DFT results

MoW2Si6 [C222]
functional: DFT-HSE06
calculated minimum direct band gap: 0.981 eV

ReWSe4 [P-6m2]
functional: optB88-vdW
average volume per atom: 21.5 Å3/atom

RuWTa2 [P4/mmm], +1.5% uniaxial strain along [110]
functional: DFT-PBEsol
remark: without LO-TO splitting
highest optical phonon frequency at Γ: 209 cm⁻¹

Mn2LaGe2C [P4/mmm]
functional: DFT-PBE
lattice parameter along the a axis: 3.981 Å
unit-cell parameter c: 5.620 Å
density: 7.571 g/cc
nearest-neighbor distance averaged over all atoms: 2.293 Å

PbGe [P63mc]
functional: DFT-PBE
DOS within ~0.2 eV of EF: 0.165 states/eV per atom
shear modulus (VRH average): 18.92 GPa
Young's modulus (Voigt–Reuss–Hill average): 48.50 GPa
elastic stiffness c11: 63.79 GPa
elastic stiffness c12: 25.06 GPa
elastic stiffness c13: 20.96 GPa

AlCu [R-3m]
functional: DFT-PBEsol
DOS within ~0.2 eV of EF: 0.309 states/eV per atom
Fermi-surface average of vF: 9.629 10⁵ m/s
ΔE (vs. P-1 phase): 112.9 meV/atom

Ga2InP2As [Imm2]
functional: DFT-PBEsol
largest In–ligand distance in the first coordination shell: 2.586 Å

AlGa3P4 [R3m]
functional: PET-MAD-S 1.6 (machine-learned potential)
average volume per atom: 20.3 Å3/atom